Relaxed structures from a DFT study of the Ga vacancy at the Ga core of the Lomer edge dislocation in GaAs (F-43m)

They can include metastable forms and reference structures, such as a clean host or a free molecule. Learned potentials proposed many of the starting structures, and made any amorphous part.

The defect in the dipole's cell (As280Ga279, charge -1), relaxed in r2SCAN:
559
Lattice="19.9079 -20.1493 -2.0116 19.9108 20.1493 1.9971 0 0 16.0337" pbc="T T T"
Ga 11.925 -1.328 -0.075
Ga 19.955 -18.002 -0.007
As 22.048 -16.565 -0.009
As 18.077 -16.512 -0.008
Ga 24.429 -12.279 -0.009
Ga 20.438 -12.246 -0.009
Ga 16.545 -12.14 -0.006
Ga 12.633 -11.977 -0.005
As 26.507 -10.877 -0.009
As 18.53 -10.751 -0.01
As 22.451 -10.809 -0.01
As 10.617 -10.673 -0.005
As 14.639 -10.678 -0.006
Ga 8.662 -6.66 -0.011
Ga 12.604 -6.67 0
Ga 16.488 -6.555 -0.012
Ga 20.357 -6.471 -0.009
Ga 24.367 -6.461 -0.011
Ga 28.464 -6.376 -0.011
Ga 32.582 -6.379 -0.012
As 10.635 -5.335 -0.025
As 6.734 -5.233 0.01
As 14.499 -5.215 -0.014
As 18.349 -5.034 -0.012
As 22.309 -5.022 -0.011
As 26.352 -4.973 -0.011
As 34.697 -4.976 -0.012
As 30.525 -4.853 -0.012
Ga 9.491 -1.167 0.042
Ga 5.575 -0.812 0.005
Ga 15.673 -0.832 -0.022
Ga 1.551 -0.74 0.001
Ga 19.68 -0.742 -0.011
Ga 23.719 -0.698 -0.01
Ga 37.33 -0.698 -0.013
Ga 27.812 -0.62 -0.011
Ga 33.238 -0.62 -0.012
As 19.561 -19.404 1.997
Ga 18.293 -15.094 1.997
Ga 22.26 -15.139 1.996
As 20.329 -13.671 1.995
As 24.346 -13.734 1.995
As 16.477 -13.519 1.998
Ga 18.527 -9.358 1.995
Ga 22.45 -9.363 1.995
Ga 26.493 -9.386 1.994
Ga 10.619 -9.332 2.001
Ga 14.628 -9.331 1.998
As 8.616 -8.007 1.995
As 12.624 -8.018 2
As 16.578 -7.931 1.992
As 20.468 -7.898 1.995
As 24.458 -7.923 1.993
As 28.51 -7.874 1.993
Ga 10.633 -4.027 1.996
Ga 6.864 -3.852 2.003
Ga 14.393 -3.875 2
Ga 18.155 -3.627 1.995
Ga 22.122 -3.593 1.995
Ga 26.215 -3.518 1.994
Ga 34.834 -3.52 1.992
Ga 30.523 -3.36 1.993
As 8.81 -2.502 1.994
As 12.456 -2.515 2.003
As 5.134 -2.208 2.004
As 16.113 -2.218 1.992
As 20.044 -2.148 1.995
As 24.054 -2.117 1.995
As 36.998 -2.118 1.991
As 28.22 -2.023 1.993
As 32.832 -2.023 1.992
Ga 8.201 1.922 2.007
Ga 13.071 1.883 1.982
Ga 4.063 2.103 2.005
Ga 17.181 2.089 1.992
Ga 21.19 2.143 1.995
Ga 25.127 2.205 1.995
Ga 35.927 2.207 1.99
Ga 28.793 2.68 1.993
Ga 32.261 2.68 1.992
As 10.618 3.106 1.997
As 6.246 3.471 2.002
As 14.997 3.462 1.997
As 19.097 3.581 1.997
As 23.067 3.636 1.996
As 26.77 3.93 1.994
As 34.284 3.931 1.992
As 30.527 4.276 1.993
Ga 8.594 7.724 2.002
Ga 12.632 7.708 1.996
Ga 16.712 7.859 1.995
Ga 20.703 7.896 1.996
Ga 24.6 8.006 1.995
Ga 28.515 8.17 1.993
As 10.617 9.242 2
As 14.63 9.26 1.999
As 18.69 9.335 1.998
As 22.612 9.394 1.996
As 26.506 9.47 1.996
Ga 24.648 13.581 1.998
Ga 16.768 13.678 1.999
Ga 20.78 13.673 1.998
As 18.829 15.121 1.998
As 22.794 15.113 1.999
Ga 19.955 -18.002 4.001
As 22.048 -16.564 4
As 18.077 -16.512 4.001
Ga 24.43 -12.279 3.999
Ga 20.439 -12.247 4
Ga 16.545 -12.14 4.002
Ga 12.633 -11.977 4.004
As 26.507 -10.876 3.997
As 18.531 -10.753 4.001
As 22.451 -10.809 3.999
As 10.615 -10.676 4.005
As 14.639 -10.678 4.003
Ga 8.646 -6.673 4.006
Ga 12.603 -6.674 4.003
Ga 16.503 -6.57 4.002
Ga 20.364 -6.475 4
Ga 24.371 -6.463 3.998
Ga 28.466 -6.377 3.997
Ga 32.583 -6.38 3.997
As 10.622 -5.357 4.005
As 6.74 -5.218 4.006
As 14.513 -5.233 4.003
As 18.356 -5.039 4.001
As 22.314 -5.024 4
As 26.354 -4.973 3.998
As 34.697 -4.976 3.996
As 30.526 -4.854 3.997
Ga 9.417 -1.238 4.004
Ga 11.852 -1.242 4.004
Ga 5.571 -0.811 4.007
Ga 15.684 -0.837 4.002
Ga 1.55 -0.739 4.008
Ga 19.687 -0.745 4.001
Ga 23.723 -0.699 3.999
Ga 37.33 -0.698 3.995
Ga 27.814 -0.62 3.998
Ga 33.238 -0.62 3.996
As 7.765 0.533 4.006
As 13.493 0.528 4.003
As 3.686 0.697 4.008
As 17.555 0.691 4.001
As 21.584 0.743 4
As 25.62 0.816 4
As 35.435 0.818 3.994
As 29.282 1.341 3.998
As 31.772 1.342 3.997
Ga 10.615 4.625 4.005
Ga 6.405 4.915 4.006
Ga 14.834 4.9 4.003
Ga 18.884 5.004 4.001
Ga 22.851 5.052 4.001
Ga 26.681 5.304 3.998
Ga 34.374 5.306 3.996
Ga 30.528 5.577 3.997
As 8.582 6.218 4.005
As 12.652 6.207 4.004
As 16.795 6.41 4.002
As 20.813 6.475 4.001
As 24.667 6.63 4.001
As 28.517 6.835 3.998
As 32.537 6.836 3.996
Ga 10.616 10.746 4.004
Ga 14.642 10.749 4.004
Ga 18.692 10.78 4.002
Ga 22.616 10.788 4.001
Ga 26.527 10.822 3.997
As 16.68 12.217 4.003
As 24.569 12.215 4.003
As 12.632 12.273 4.004
As 20.676 12.25 4.002
Ga 22.994 16.529 4.001
Ga 19.019 16.554 4.002
As 21.102 18.003 4.001
As 19.561 -19.404 6.005
Ga 18.293 -15.094 6.005
Ga 22.258 -15.138 6.004
As 20.328 -13.671 6.005
As 24.345 -13.734 6.004
As 16.477 -13.519 6.007
Ga 18.528 -9.359 6.007
Ga 22.45 -9.363 6.004
Ga 26.494 -9.387 6.002
Ga 10.619 -9.332 6.008
Ga 14.628 -9.33 6.007
As 8.617 -8.007 6.016
As 12.624 -8.018 6.007
As 16.579 -7.932 6.011
As 20.468 -7.898 6.006
As 24.459 -7.923 6.003
As 28.51 -7.874 6.002
Ga 10.633 -4.027 6.014
Ga 6.864 -3.851 6.008
Ga 14.393 -3.876 6.006
Ga 18.155 -3.627 6.006
Ga 22.122 -3.593 6.004
Ga 26.215 -3.518 6.002
Ga 34.834 -3.52 6
Ga 30.523 -3.36 6.001
As 8.81 -2.502 6.015
As 12.456 -2.515 6.006
As 5.133 -2.208 6.01
As 16.112 -2.218 6.011
As 20.044 -2.148 6.007
As 24.054 -2.117 6.004
As 36.998 -2.118 5.999
As 28.22 -2.023 6.003
As 32.832 -2.023 6.001
Ga 8.201 1.923 6.006
Ga 13.071 1.883 6.024
Ga 4.063 2.104 6.011
Ga 17.181 2.089 6.01
Ga 21.19 2.143 6.006
Ga 25.127 2.205 6.005
Ga 35.927 2.207 5.999
Ga 28.793 2.68 6.003
Ga 32.261 2.68 6.001
As 10.618 3.107 6.012
As 6.246 3.471 6.01
As 14.997 3.462 6.008
As 19.097 3.581 6.006
As 23.067 3.635 6.005
As 26.77 3.93 6.003
As 34.284 3.932 6
As 30.527 4.276 6.002
Ga 8.595 7.724 6.008
Ga 12.633 7.708 6.012
Ga 16.712 7.859 6.01
Ga 20.704 7.896 6.007
Ga 24.603 8.01 6.004
Ga 28.513 8.169 6.003
As 10.617 9.242 6.009
As 14.63 9.26 6.008
As 18.69 9.335 6.007
As 22.612 9.393 6.005
As 26.51 9.476 6.004
Ga 24.657 13.592 6.003
Ga 16.769 13.678 6.007
Ga 20.783 13.675 6.006
As 18.83 15.122 6.006
As 22.796 15.115 6.005
Ga 19.955 -18.002 8.009
As 22.049 -16.565 8.008
As 18.077 -16.512 8.01
Ga 24.429 -12.279 8.008
Ga 20.437 -12.246 8.01
Ga 16.545 -12.14 8.011
Ga 12.633 -11.977 8.012
As 26.505 -10.876 8.006
As 18.53 -10.751 8.014
As 22.45 -10.809 8.009
As 10.617 -10.673 8.015
As 14.639 -10.678 8.012
Ga 8.662 -6.66 8.023
Ga 12.604 -6.669 8.007
Ga 16.489 -6.556 8.015
Ga 20.357 -6.471 8.01
Ga 24.368 -6.462 8.008
Ga 28.464 -6.376 8.006
Ga 32.582 -6.38 8.005
As 10.635 -5.334 8.036
As 6.735 -5.232 8.002
As 14.501 -5.216 8.02
As 18.35 -5.034 8.014
As 22.31 -5.023 8.01
As 26.352 -4.973 8.007
As 34.697 -4.976 8.004
As 30.525 -4.853 8.006
Ga 9.491 -1.167 7.967
Ga 5.575 -0.812 8.009
Ga 15.673 -0.832 8.026
Ga 1.551 -0.739 8.015
Ga 19.68 -0.742 8.013
Ga 23.719 -0.698 8.009
Ga 37.33 -0.698 8.003
Ga 27.813 -0.62 8.007
Ga 33.238 -0.62 8.005
As 7.769 0.536 8.011
As 13.492 0.521 8.027
As 3.689 0.696 8.015
As 17.552 0.689 8.013
As 21.581 0.742 8.01
As 25.618 0.816 8.009
As 35.436 0.818 8.003
As 29.282 1.341 8.007
As 31.772 1.342 8.005
Ga 10.601 4.628 8.022
Ga 6.404 4.917 8.014
Ga 14.829 4.89 8.022
Ga 18.88 4.999 8.014
Ga 22.85 5.051 8.01
Ga 26.68 5.303 8.008
Ga 34.373 5.306 8.005
Ga 30.527 5.576 8.006
As 8.576 6.224 8.011
As 12.648 6.203 8.015
As 16.791 6.406 8.013
As 20.81 6.472 8.011
As 24.666 6.629 8.007
As 28.517 6.835 8.008
As 32.536 6.836 8.005
Ga 10.616 10.745 8.014
Ga 14.642 10.749 8.013
Ga 18.692 10.78 8.011
Ga 22.617 10.789 8.008
Ga 26.528 10.822 8.011
As 16.68 12.218 8.012
As 24.57 12.216 8.005
As 12.631 12.273 8.012
As 20.676 12.25 8.009
Ga 22.994 16.529 8.009
Ga 19.02 16.554 8.01
As 21.102 18.003 8.009
Ga 11.926 -1.328 8.083
As 8.83 -2.571 9.915
As 19.56 -19.403 10.014
Ga 18.292 -15.094 10.014
Ga 22.258 -15.139 10.013
As 20.328 -13.672 10.014
As 24.344 -13.735 10.012
As 16.476 -13.519 10.016
Ga 18.521 -9.351 10.017
Ga 22.447 -9.361 10.012
Ga 26.492 -9.387 10.011
Ga 10.626 -9.327 10.019
Ga 14.627 -9.327 10.014
As 8.613 -8.016 10.018
As 12.628 -8.009 10.017
As 16.572 -7.922 10.022
As 20.465 -7.895 10.015
As 24.457 -7.923 10.012
As 28.509 -7.873 10.01
Ga 6.838 -3.886 10.01
Ga 14.278 -3.803 9.99
Ga 18.122 -3.613 10.015
Ga 22.108 -3.588 10.014
Ga 26.209 -3.516 10.011
Ga 34.834 -3.521 10.009
Ga 30.521 -3.359 10.01
As 5.135 -2.212 10.013
As 16.077 -2.218 10.031
As 20.025 -2.147 10.017
As 24.046 -2.117 10.013
As 36.998 -2.118 10.007
As 28.216 -2.023 10.011
As 32.832 -2.023 10.009
Ga 8.238 1.957 9.978
Ga 4.067 2.107 10.013
Ga 17.171 2.085 10.027
Ga 21.185 2.143 10.016
Ga 25.124 2.205 10.013
Ga 35.927 2.207 10.007
Ga 28.792 2.679 10.011
Ga 32.261 2.679 10.01
As 10.614 3.109 10.015
As 14.993 3.446 10.021
As 6.25 3.469 10.019
As 19.092 3.573 10.017
As 23.064 3.634 10.014
As 26.769 3.929 10.012
As 34.283 3.931 10.009
As 30.527 4.275 10.01
Ga 8.592 7.726 10.016
Ga 12.631 7.703 10.021
Ga 16.711 7.859 10.016
Ga 20.703 7.897 10.014
Ga 24.6 8.007 10.012
Ga 28.515 8.17 10.012
As 10.617 9.241 10.017
As 14.628 9.259 10.017
As 18.689 9.335 10.015
As 22.612 9.394 10.012
As 26.507 9.47 10.011
Ga 24.649 13.581 10.01
Ga 16.768 13.678 10.016
Ga 20.78 13.674 10.014
As 18.829 15.121 10.014
As 22.795 15.113 10.011
Ga 10.752 -3.993 10.057
Ga 13.117 1.795 10.132
As 12.427 -2.346 10.227
Ga 19.955 -18.002 12.019
As 22.049 -16.565 12.017
As 18.077 -16.512 12.018
Ga 24.428 -12.279 12.016
Ga 20.437 -12.245 12.017
Ga 16.543 -12.138 12.019
Ga 12.634 -11.977 12.02
As 26.505 -10.875 12.016
As 18.529 -10.751 12.018
As 22.45 -10.809 12.016
As 10.617 -10.674 12.021
As 14.638 -10.675 12.019
Ga 8.648 -6.678 12.023
Ga 12.626 -6.658 12.02
Ga 16.463 -6.533 12.018
Ga 20.35 -6.466 12.017
Ga 24.365 -6.461 12.015
Ga 28.463 -6.376 12.014
Ga 32.581 -6.38 12.013
As 10.624 -5.369 12.023
As 6.735 -5.232 12.023
As 14.491 -5.168 12.019
As 18.341 -5.03 12.018
As 22.306 -5.022 12.017
As 26.35 -4.973 12.015
As 34.696 -4.976 12.013
As 30.524 -4.854 12.014
Ga 8.852 -1.497 12.022
Ga 5.528 -0.822 12.024
Ga 15.499 -0.807 12.019
Ga 1.543 -0.744 12.025
Ga 19.633 -0.737 12.017
Ga 23.704 -0.697 12.016
Ga 37.329 -0.699 12.012
Ga 27.807 -0.619 12.015
Ga 33.238 -0.62 12.013
As 13.138 0.227 12.02
As 7.756 0.607 12.024
As 3.674 0.71 12.024
As 17.465 0.655 12.018
As 21.553 0.735 12.017
As 25.608 0.813 12.017
As 35.435 0.818 12.011
As 29.279 1.34 12.015
As 31.77 1.341 12.013
Ga 10.582 4.623 12.021
Ga 6.405 4.917 12.023
Ga 14.836 4.888 12.019
Ga 18.882 5.001 12.018
Ga 22.849 5.051 12.017
Ga 26.68 5.304 12.016
Ga 34.374 5.306 12.013
Ga 30.528 5.576 12.014
As 8.572 6.229 12.022
As 12.644 6.194 12.021
As 16.792 6.408 12.019
As 20.811 6.473 12.018
As 24.665 6.629 12.016
As 28.517 6.835 12.016
As 32.537 6.836 12.013
Ga 10.614 10.745 12.021
Ga 14.642 10.749 12.02
Ga 18.69 10.78 12.019
Ga 22.615 10.787 12.017
Ga 26.523 10.817 12.015
As 16.679 12.218 12.02
As 20.675 12.249 12.018
As 24.569 12.215 12.016
As 12.631 12.272 12.021
Ga 22.991 16.523 12.016
Ga 19.019 16.552 12.019
As 21.103 18.002 12.016
As 12.429 -2.346 13.815
Ga 13.117 1.795 13.908
As 19.562 -19.404 14.023
Ga 18.292 -15.094 14.022
Ga 22.258 -15.138 14.021
As 20.328 -13.672 14.021
As 24.345 -13.734 14.02
As 16.476 -13.519 14.023
Ga 18.521 -9.351 14.02
Ga 22.447 -9.361 14.02
Ga 26.492 -9.387 14.02
Ga 10.626 -9.328 14.024
Ga 14.627 -9.327 14.025
As 8.612 -8.017 14.028
As 12.628 -8.009 14.024
As 16.572 -7.922 14.016
As 20.465 -7.895 14.02
As 24.457 -7.923 14.019
As 28.509 -7.874 14.019
Ga 10.755 -3.993 13.989
Ga 6.837 -3.886 14.036
Ga 14.28 -3.804 14.048
Ga 18.122 -3.614 14.02
Ga 22.108 -3.587 14.019
Ga 26.209 -3.516 14.018
Ga 34.834 -3.521 14.017
Ga 30.521 -3.359 14.018
As 5.134 -2.212 14.035
As 16.078 -2.218 14.007
As 20.025 -2.147 14.018
As 24.046 -2.117 14.019
As 36.999 -2.118 14.016
As 28.216 -2.023 14.018
As 32.833 -2.023 14.017
Ga 4.068 2.107 14.036
Ga 17.171 2.085 14.009
Ga 21.184 2.142 14.018
Ga 25.124 2.205 14.02
Ga 35.927 2.207 14.015
Ga 28.792 2.679 14.019
Ga 32.261 2.679 14.017
As 10.615 3.108 14.027
As 14.992 3.446 14.018
As 6.251 3.469 14.027
As 19.091 3.573 14.019
As 23.063 3.633 14.021
As 26.769 3.929 14.019
As 34.283 3.931 14.017
As 30.527 4.275 14.018
Ga 8.592 7.726 14.028
Ga 12.631 7.703 14.02
Ga 16.711 7.859 14.022
Ga 20.703 7.896 14.022
Ga 24.6 8.007 14.02
Ga 28.515 8.171 14.019
As 10.616 9.241 14.025
As 14.628 9.259 14.024
As 18.689 9.335 14.023
As 22.612 9.394 14.021
As 26.507 9.471 14.02
Ga 24.646 13.582 14.02
Ga 16.767 13.678 14.024
Ga 20.779 13.672 14.022
As 18.828 15.121 14.023
As 22.793 15.113 14.022
As 8.831 -2.573 14.129
Ga 8.239 1.957 14.069
As 7.769 0.536 16.036
As 13.492 0.521 16.011
As 3.69 0.696 16.034
As 17.552 0.69 16.023
As 21.581 0.742 16.024
As 25.618 0.816 16.025
As 35.436 0.817 16.02
As 29.282 1.341 16.023
As 31.772 1.342 16.022
Ga 10.602 4.628 16.021
Ga 6.404 4.917 16.032
Ga 14.829 4.889 16.017
Ga 18.88 4.999 16.022
Ga 22.849 5.051 16.024
Ga 26.68 5.304 16.023
Ga 34.373 5.306 16.021
Ga 30.528 5.577 16.022
As 8.576 6.224 16.033
As 12.648 6.203 16.027
As 16.79 6.405 16.025
As 20.81 6.472 16.025
As 24.665 6.628 16.024
As 28.517 6.835 16.023
As 32.537 6.836 16.021
Ga 10.615 10.745 16.029
Ga 14.641 10.749 16.028
Ga 18.691 10.78 16.027
Ga 22.615 10.787 16.025
Ga 26.523 10.816 16.026
As 16.679 12.217 16.028
As 20.675 12.25 16.027
As 24.568 12.214 16.025
As 12.631 12.273 16.029
Ga 22.991 16.523 16.027
Ga 19.019 16.552 16.028
As 21.103 18.002 16.028
